DFT (PBEsol) predicts that monoclinic InGaAl6N8 in #6 has a calculated largest gap near EF of 2.447 eV and a calculated energy gap between occupied and unoccupied states of 2.447 eV.
DFT (PBE) gives trigonal Na3TaNb2O9 in #164 (remark: doubtful) a harmonic mean of the directional hole effective masses of 1.638 m₀.
rVV10 gives a 2D sheet of monoclinic CoC2N2S2 in #12 (1 monolayer) a cleavage energy of 0.30 J m-2.
DFT (PBEsol) gives hexagonal MoRh(11-20) surface in #187 (4.1 Å slab) a density of states within about 0.2 eV of the Fermi energy of 1.507 states/eV per atom.
DFT (PBE) gives a neutral F interstitial in K2TiF6 in P-3 (27-atom cell) a total spin magnetic moment of the cell of 1 Bohr magnetons and a largest local magnetic moment (spin contribution) of 0.291 Bohr magnetons.
LAK gives Nb on the Hf site (NbHf) in tetragonal HfAl in #123 (12.5% Nb substitution) a density of states within about 0.4 eV of the Fermi energy of 0.571 states/eV per atom.
r2SCAN meta-GGA gives tetragonal LuNi2Ge2 in #139 a formation energy of -0.65 eV atom⁻¹.
DFT (PBEsol) gives a neutral Ga interstitial in In4GaSb5 in R3m (30-atom cell) (remark: doubtful) a density of states within about 0.4 eV of the Fermi energy of 0.136 states/eV per atom.
DFT (PBEsol) predicts that beta-gallium(III) oxide(100) surface in #12 (17.9 Å slab) has a mean NN distance of 1.867 Å, an extent of the slab's atomic coordinates along the surface normal of 16.04 Å and a smallest interatomic separation of 1.829 Å.
MACE-MPA-0+D3(BJ) (machine-learned potential) gives monoclinic Sb4S3Te3 in #8 a formation energy of -0.22 eV atom⁻¹.
DFT (PBE) gives In on the Cd site (InCd) in cubic Cd4SnSiO8 in #216 (12.5% In substitution) a calculated largest gap near EF of 0.235 eV and a calculated energy gap between occupied and unoccupied states of 0.000 eV.
DFT (PBEsol) predicts that the (11-20) surface of TiAl in P-6m2 (8.6 Å film) has a density of states within about 0.2 eV of the Fermi energy of 0.911 states/eV per atom.
PET-MAD-S 1.6 (machine-learned potential) predicts that tetragonal yttrium tetraboride in #127 has a formation energy of -0.68 eV atom⁻¹. When YB4 (P4/mbm) is measured, the formation enthalpy is -261.7 kJ/mol, or -0.5425 eV/atom (UB4 type, 298 K, reaction calorimetry with Pt).
DFT (PBE) gives rhombohedral MgPb(11-20) surface in #166 (3.6 Å slab) a work function of 3.99 eV.
r2SCAN meta-GGA predicts that trigonal SrGaGeH in #156 has a frequency of the highest optical mode at Γ in the computed cell of 1206 cm⁻¹.
DFT (PBEsol) predicts that the (010) surface of TaNbW2Mo2 in Amm2 (4.5 Å film) has a mean NN distance of 2.599 Å, an extent of the slab's atomic coordinates along the surface normal of 2.332 Å and a smallest interatomic separation of 2.535 Å.
DFT (PBEsol) predicts that a neutral Sb vacancy (site 2 of 2) in In4PAsSb2 in Pmm2 (32-atom cell) has a mean outward relaxation of the nearest neighbours around the defect of -0.301 Å and a maximum change in position of a host atom of 0.726 Å.
DFT (PBEsol) predicts that O on the N site (ON) in trigonal AlMo3C2N2 in #164 (12.5% O substitution) has a density of states within about 0.4 eV of the Fermi energy of 0.251 states/eV per atom.
DFT (PBE) predicts that Mg4TeSSe2 in I-42m has a S-wave velocity of the polycrystalline material of 2.296 km/s and a Debye temperature from elastic wave velocities of 251.8 K.
PET-OMat-S (machine-learned potential) predicts that V substituting for Zr in ZrTi3N4 in Pm-3m (1 in 4) has a substitution energy of 1.11 eV.
DFT (PBEsol) gives monoclinic hafnia(001) surface in #14 (10.4 Å slab) an electron affinity of 3.37 eV. Measurements on HfO2 (phase not stated) find an electron affinity of 2.5 eV.
PBE+D3(BJ) gives a 2D sheet of monoclinic HfSn2S4Se2 in #8 (1 monolayer) a formation energy of -0.74 eV atom⁻¹.
PET-OMat-S+D3(BJ) (machine-learned potential) gives rhombohedral Li2Sc2Te3Se in #160 an average volume per atom of 29.7 Å³/atom.
HSE06@PBE gives the (010) surface of HfSiO4 in Cmmm (9.7 Å film) a calculated Eg of 3.07 eV. Experiment gives bulk HfSiO4 (amorphous) a band gap of 6.0 eV.